Calculated properties

formula & symmetry & system & theory & remark & result \\
\hline
D019 Al$_{3}$Y & - & (11-20) top surface, current along [0001], single crystal with fully diffuse surfaces & r2SCAN + a Boltzmann size-effect model & not checked against measurements; its bulk resistivity comes from a calculation that missed its lab check & electrical resistivity as a 5 nm thin film at 295 K 14.6 μΩ-cm; electrical resistivity as a 10 nm thin film at 295 K 12.2 μΩ-cm; electrical resistivity as a 20 nm thin film at 295 K 10.8 μΩ-cm \\
RhB & P63/mmc & averaged over orientations, single crystal with fully diffuse surfaces & r2SCAN + a Boltzmann size-effect model & not checked against measurements; its bulk resistivity comes from a calculation that missed its lab check & electrical resistivity as a 5 nm thin film at 295 K 24.5 μΩ-cm; electrical resistivity as a 10 nm thin film at 295 K 16.7 μΩ-cm; electrical resistivity as a 20 nm thin film at 295 K 12.3 μΩ-cm; electrical resistivity as a 50 nm thin film at 295 K 9.41 μΩ-cm \\
L12 PtCu$_{3}$ & - & (001) top surface, current along [100], single crystal with fully diffuse surfaces & r2SCAN + a Boltzmann size-effect model & not checked against measurements; its bulk resistivity comes from a calculation that missed its lab check & electrical resistivity as a 5 nm thin film at 295 K 9.15 μΩ-cm; electrical resistivity as a 10 nm thin film at 295 K 6.49 μΩ-cm; electrical resistivity as a 20 nm thin film at 295 K 4.92 μΩ-cm \\
titanium tin carbide MAX phase & - & averaged over orientations, single crystal with fully diffuse surfaces & PBEsol + a Boltzmann size-effect model & not checked against measurements; its bulk resistivity comes from a calculation that missed its lab check & electrical resistivity as a 5 nm thin film at 295 K 30.9 μΩ-cm; electrical resistivity as a 10 nm thin film at 295 K 23.1 μΩ-cm; electrical resistivity as a 20 nm thin film at 295 K 19.0 μΩ-cm; electrical resistivity as a 50 nm thin film at 295 K 16.5 μΩ-cm \\
delta-Ni$_{5}$Ga$_{3}$ & - & (111) top surface, current in that plane and perpendicular to [1-10], single crystal with fully diffuse surfaces, with the a axis shorter than b & r2SCAN + a Boltzmann size-effect model & not checked against measurements; its bulk resistivity comes from a calculation that missed its lab check & electrical resistivity as a 5 nm thin film at 295 K 27.0 μΩ-cm; electrical resistivity as a 10 nm thin film at 295 K 20.5 μΩ-cm; electrical resistivity as a 20 nm thin film at 295 K 16.9 μΩ-cm \\
ZrNi2Si2 & I4/mmm & averaged over orientations, single crystal with fully diffuse surfaces & PBEsol + a Boltzmann size-effect model & not checked against measurements; its bulk resistivity comes from a calculation that missed its lab check & electrical resistivity as a 5 nm thin film at 295 K 23.0 μΩ-cm; electrical resistivity as a 10 nm thin film at 295 K 18.1 μΩ-cm; electrical resistivity as a 20 nm thin film at 295 K 15.4 μΩ-cm; electrical resistivity as a 50 nm thin film at 295 K 13.9 μΩ-cm \\
Ti2InC & P63/mmc & averaged over orientations, single crystal with fully diffuse surfaces & r2SCAN + SOC + a Boltzmann size-effect model & not checked against measurements; its bulk resistivity comes from a calculation that missed its lab check & electrical resistivity as a 5 nm thin film at 295 K 57.6 μΩ-cm; electrical resistivity as a 10 nm thin film at 295 K 40.0 μΩ-cm; electrical resistivity as a 20 nm thin film at 295 K 30.3 μΩ-cm; electrical resistivity as a 50 nm thin film at 295 K 24.2 μΩ-cm \\
CrB-type yttrium monosilicide & Cmcm, No. 63 & (111) top surface, current in that plane and perpendicular to [1-10], single crystal with fully diffuse surfaces & r2SCAN + a Boltzmann size-effect model & not checked against measurements; its bulk resistivity comes from a calculation that missed its lab check & electrical resistivity as a 5 nm thin film at 295 K 78.9 μΩ-cm; electrical resistivity as a 10 nm thin film at 295 K 60.7 μΩ-cm; electrical resistivity as a 20 nm thin film at 295 K 50.7 μΩ-cm \\
C15 ZrMo2 & Fd-3m & (111) top surface, current in that plane and perpendicular to [10-1], single crystal with fully diffuse surfaces & r2SCAN + a Boltzmann size-effect model & not checked against measurements; its bulk resistivity comes from a calculation that missed its lab check & electrical resistivity as a 5 nm thin film at 295 K 22.4 μΩ-cm; electrical resistivity as a 10 nm thin film at 295 K 17.9 μΩ-cm; electrical resistivity as a 20 nm thin film at 295 K 15.4 μΩ-cm \\
YCo2Si2 & I4/mmm & (111) top surface, current along [1-10], single crystal with fully diffuse surfaces & r2SCAN + a Boltzmann size-effect model & not checked against measurements; its bulk resistivity comes from a calculation that missed its lab check & electrical resistivity as a 5 nm thin film at 295 K 31.3 μΩ-cm; electrical resistivity as a 10 nm thin film at 295 K 24.0 μΩ-cm; electrical resistivity as a 20 nm thin film at 295 K 20.1 μΩ-cm \\
MgNiGe & Pnma, No. 62 & (110) top surface, current along [001], single crystal with fully diffuse surfaces & r2SCAN + a Boltzmann size-effect model & not checked against measurements; its bulk resistivity comes from a calculation that missed its lab check & electrical resistivity as a 5 nm thin film at 295 K 31.8 μΩ-cm; electrical resistivity as a 10 nm thin film at 295 K 24.7 μΩ-cm; electrical resistivity as a 20 nm thin film at 295 K 20.9 μΩ-cm \\
L21 AgAuZn$_{2}$ & - & averaged over orientations, single crystal with fully diffuse surfaces & PBEsol + a Boltzmann size-effect model & not checked against measurements; its bulk resistivity comes from a calculation that missed its lab check & electrical resistivity as a 5 nm thin film at 295 K 14.1 μΩ-cm; electrical resistivity as a 10 nm thin film at 295 K 10.4 μΩ-cm; electrical resistivity as a 20 nm thin film at 295 K 8.34 μΩ-cm; electrical resistivity as a 50 nm thin film at 295 K 7.09 μΩ-cm \\